Simulation summary

Within derived from r²SCAN and from AFQMC on cohesion (with the RPA's size correction), monoclinic GaAlO<sub>3</sub> is found to have a volume-normalised AFQMC cohesive energy of 0.579 eV/Å³.

Within r²SCAN+rVV10, α-tin monoxide in P4/nmm is found to have a G of 30 GPa and a Young's modulus (Y) of 74 GPa.

Within r²SCAN+U, TiV2O4 in P-3m1 is found to have an energy lowering from the trial's own spin structure to the most stable one found, whether collinear or non-collinear of 0.5 meV per magnetic atom, an energy lowering due to spin noncollinearity with the structure frozen of 21.0 meV per magnetic atom, a ∠(S<sub>i</sub>, S<sub>j</sub>) for the closest spins that are neither parallel nor antiparallel of 120 °, an E(lowest collinear) − E(noncollinear) of 0.5 meV per magnetic atom, an E(lowest coplanar or collinear) − E(noncoplanar) of 0.0 meV per magnetic atom and a stabilization energy of the lowest collinear or noncollinear state relative to the ferromagnet of 204 meV per magnetic atom.

Within r²SCAN+rVV10, ordered ZnTe<sub>0.5</sub>S<sub>0.5</sub> in I4/mmm is found to have a cell volume per atom of 26.5 Å^3/atom.

The (114) face of HfN<sub>2</sub> (hafnium dinitride) in I4/mcm was studied in r²SCAN, where its surface formation energy equals 1.65 J m⁻².

Measurements on Al2SiO5 (P-1) find a shear modulus of 96.6 GPa (kyanite, 298 K) and a bulk modulus of 193 GPa (kyanite, K' = 4). Measurements on Al2SiO5 (sillimanite, Pnma) find a Young's modulus of 235.9 GPa. kyanite (Al<sub>2</sub>SiO<sub>5</sub>) was studied in HSE, where its elastic modulus E at the HSE06 level equals 322 GPa, its modulus of rigidity from HSE06 equals 132 GPa, its bulk modulus calculated with the HSE06 hybrid functional equals 190 GPa and its ratio of Young's modulus to density equals 87.8 GPa cm³/g.

a (101)-oriented Li<sub>2</sub>VN<sub>2</sub> surface in P4<sub>2</sub>/nmc was studied in r²SCAN, where its workfunction equals 1.81 eV.

Within r²SCAN, the (010) surface of Li3YMn2Zr2N6 in Pc is found to have a valence band maximum below the vacuum level of 2.75 eV.